Computed values

We ran LDA on V3CAs (Pnma) and found that its ρ is 6.98 g/cm^3 and its density of states at the Fermi energy is 0.86 per eV per atom.